DFT results

amorphous HfO2 with 6.7 OH groups/nm², surface O atom (bonded to O and 2 Hf; 2.2 Å below the adsorbate-free surface's top heavy atom) beside reacted F2 (split into 2 × F (on Hf)), at a coverage of 0.84/nm²
functional: PBEsol ΔSCF on r²SCAN+rVV10 geometries
remark: its lab check passed, but had no case like this; one small patch, and a learned potential made the glass; other products may be lower; less sure, as electrons probably drifted into a level that the hole pulls down
O 1s binding energy (referenced to the vacuum level of the adsorbate-free surface, calibrated to one measured line): 537.33 eV
binding energy offset of the oxygen 1s photoemission peak from the substrate's own peak: 2.82 eV

alpha-alumina (R-3c, No. 167), Pd_{Al}, Δμi = 0 for all elements, relative to the elemental phases
functional: rev-vdW-DF2 with HSE06 band edges
remark: not checked against measurements
defect formation enthalpy with the Fermi energy at midgap: 8.48 eV
lowest-formation-energy charge state at midgap: 0.00 e

C2H6 adsorbed on bare Cu(111), coverage 1.14 per nm², intact
functional: r²SCAN+rVV10
surface deformation energy: 0.00 eV
ΔE_def of the adsorbate: 0.00 eV
adsorbate-surface interaction energy E_int at the adsorbed geometry: -0.27 eV
Ec^nl contribution to E_ads: -0.19 eV

reaction IrF6(g) + 3 chd(g) → Ir(s) + 3 C6H6(g) + 6 HF(g), chd: 1,3-cyclohexadiene
functional: CCSD(T) with measured sublimation enthalpies
enthalpy of reaction at 298 K: -8.56 eV

gas-phase dissociative ionization e⁻ + HfCl3(OiPr) → HfCl2(OiPr)⁺ + Cl + 2 e⁻
functional: B2GP-PLYP-D3(BJ)//ωB97X-D3(BJ)
remark: not checked against measurements
thermodynamic energy threshold E_thr at 0 K: 12.26 eV

anatase TiO2:C (1 C_Ti per 8 f.u.), stress-free, space group P1, the ideal anatase cell's axes a ≤ b, single domain at 0 K and fixed strain
functional: DFT (LDA)
remark: the same calculation in r2SCAN+rVV10 missed its lab check; the cell is polar, so this may be a frozen ferroelectric's response
orientationally averaged static dielectric constant: 31.3
static dielectric constant along a: 34.5
static dielectric constant along b: 37.9
static dielectric tensor component εcc: 21.4

gaseous Sc(OH)2⁻, singlet, anion of: dihydroxoscandium
functional: ωB97X-D3(BJ)
distance from the scandium centre to a ligand oxygen atom: 1.895 Å
O–Sc–O valence angle: 128 degrees

amorphous 3:2:1 indium-gallium-zinc oxide, O atom (bonded to 3 In and 1 Zn; 3.94 Å from the defect) at an O vacancy holding two H (charge +2; as one H on metal and a hydroxyl; the missing O was bonded to 2 In and 1 Zn; nearest metals In at 1.9 Å, Zn at 2.3 Å, In at 2.6 Å, Ga at 2.9 Å and Ga at 3.3 Å)
functional: HSE06 on r²SCAN geometries
remark: such values missed their lab check; a learned potential made the glass
¹⁷O quadrupolar coupling constant C_Q: 3.32 MHz

c-boron nitride, (C_{N} + O_{N}) complex, defect charge of 0
functional: DFT (r2SCAN)
remark: such values missed their lab check
initial-state EB(defective) − EB(pristine) for N 1s, averaged over 2 atoms 2.8 Å from the defect center: 0.25 eV
initial-state EB(defective) − EB(pristine) for N 1s, averaged over 4 atoms 3.4 Å from the defect center: 0.28 eV
initial-state N 1s core-level binding energy shift relative to the pristine crystal for an atom 3.8 Å from the defect center: 0.29 eV
initial-state N 1s core-level binding energy shift relative to the pristine crystal for an atom 3.9 Å from the defect center: -0.32 eV

the reaction AlBr* → Al* + Br* on Mo(110)
functional: rev-vdW-DF2
remark: this method missed its lab check; an earlier saddle may be higher; the saddle is mainly another motion than the bond's breaking
energy barrier for the surface reaction from the adsorbed initial state: 0.02 eV
transition-state energy relative to the gas-phase reactant: -2.71 eV

dissociation of an isolated CH2FBr molecule into CHFBr and H⁻ upon capture of a free electron
functional: B2GP-PLYP-D3(BJ)//ωB97X-D3(BJ)
remark: not checked against measurements
thermodynamic energy threshold E_thr at 0 K: 3.63 eV

4H-SiC (P63mc), Pt on Si's site, 4H polytype, hexagonal (h) Si site, charge -1, 3 unpaired electrons, no free-carrier scattering, 1e20 defects/cm³, averaged over directions
functional: HSE06 (partly with r²SCAN force constants) + T-matrix and Boltzmann transport
remark: the same calculation in r2SCAN missed its lab check on dopants that give free carriers; the defect's scattering is probably a little low; leaves out scattering by the defect's spin or reorientation; from a small supercell, whose images affect the defect strongly
relative decrease in lattice thermal conductivity κL at 300 K: 70 %
1/κ_defective − 1/κ_pristine at 300 K: 4.9 m K/kW

interstitial-type O defect near the boundary of non-crystalline Al2O3 on non-crystalline InGa3Zn2O8, on the a-InGa3Zn2O8 side, 1.6 Å from interface 2, bonds: 1 O at charge +2, 2 Ga and 1 Zn at charge -2
functional: hybrid DFT (HSE06)
remark: one site in one model; this method missed its lab check
isotropic part of the 17O hyperfine tensor at the atom with the largest spin, charge state -1: -49.0 MHz

1 ML H(fcc)/Ru(0001), F atom (in CHF2; bonded to C; one of 2 alike) of reacted CF2 (turned into CHF2 (with H from the slab, on Ru)), at a coverage of 0.99/nm²
functional: r²SCAN ΔSCF on r²SCAN+rVV10 geometries
remark: its lab check passed, but had no case like this; other products may be lower
F 1s core-electron binding energy (CEBE) from EF on a scale anchored to one measured line: 685.62 eV

HCHO(ads) on IrAl(110) with Al/Ir termination
functional: rev-vdW-DF2
remark: this method missed its lab check
binding energy to the surface (negative if bound): -1.36 eV
formation energy E_f with respect to gaseous CH4, H2O and H2: 0.97 eV

gas-phase reaction e + HfCl3(NSi2H6) → HfCl2(NSi2H6)⁺ + Cl + 2e with rearrangement of the fragment ion
functional: ωB97M-V//ωB97X-D3(BJ)
remark: not checked against measurements
thermodynamic energy threshold E_thr at 0 K: 11.56 eV

an isolated pair of neutral Mo and Ba atoms, lowest electronic state found, relative to the separate atoms
functional: scalar-relativistic r²SCAN
remark: not checked against measurements
interaction potential at an internuclear distance of 1.4 Å: 49.67 eV
interaction potential at an internuclear distance of 1.5 Å: 31.88 eV
interaction potential at an internuclear distance of 1.6 Å: 20.02 eV
interaction potential at an internuclear distance of 1.8 Å: 7.168 eV
interaction potential at an internuclear distance of 2 Å: 2.068 eV
interaction potential at an internuclear distance of 2.2 Å: 0.443 eV

gaseous Htfac, name: trifluoroacetylacetone (enol)
functional: B2GP-PLYP-D3(BJ)//ωB97X-D3(BJ)
remark: not checked against measurements
adiabatic ionisation energy to the rearranged cation: 9.43 eV
electron affinity at the fixed neutral geometry: 0.15 eV
anion VDE: 1.10 eV

dissociative (e,2e) reaction of gas-phase SeO2F2 leading to neutral SeO2F and the F⁺ ion
functional: r²SCAN-D4//ωB97X-D3(BJ)
remark: not checked against measurements
thermodynamic energy threshold E_thr at 0 K: 20.77 eV

Ba5Ga5Sn (P-6m2, No. 187), r2SCAN-optimized geometry
functional: DFT (r2SCAN)
specific Sharvin conductance, (0001) plane: 0.156 ×10¹⁵ S/m²
specific Sharvin conductance, (10-10) plane: 0.189 ×10¹⁵ S/m²
specific Sharvin conductance, (11-20) plane: 0.201 ×10¹⁵ S/m²
specific Sharvin conductance, (10-11) plane: 0.198 ×10¹⁵ S/m²

H2O + GeF(GeH3)3 reaction yielding GeH4 + GeF(OH)(GeH3)2 in water, 1 molar in pure water, molecules treated as undissociated, explicit solvent omitted
functional: LC-ωPBE-D3(BJ)/SMD//B3LYP-D4
remark: checked against only a few measurements
reaction free energy at 25 °C: -7.8 kJ/mol

free pair of neutral carbon and scandium atoms, pair energy minus the sum of the isolated-atom energies, lowest state found
functional: scalar-relativistic CCSD(T)
remark: not checked against measurements
interaction potential at an internuclear distance of 0.1 Å: 9324.5 eV
interaction potential at an internuclear distance of 0.125 Å: 6554.4 eV
interaction potential at an internuclear distance of 0.15 Å: 4844.1 eV
interaction potential at an internuclear distance of 0.2 Å: 2873.6 eV
interaction potential at an internuclear distance of 0.25 Å: 1812.1 eV
interaction potential at an internuclear distance of 0.3 Å: 1198.6 eV

gas-phase DEA pathway from Pb(OH)4 to the fragment anion OH⁻ and its neutral counterpart Pb(OH)3
functional: PBE0-D3(BJ)//ωB97X-D3(BJ)
remark: not checked against measurements
thermodynamic energy threshold E_thr at 0 K: 0.74 eV

reaction of adsorbed Al(CH3)2Cl with adsorbed Ti(CH3)Cl3 to give adsorbed Al(CH3)2Cl2 and adsorbed Ti(CH3)Cl2 on Al-terminated γ-TiAl(110)
functional: RPBE//rev-vdW-DF2
remark: this method puts whole depositions too far uphill; may include the slab's own magnetism
ΔEr (each adsorbed species calculated separately): 0.13 eV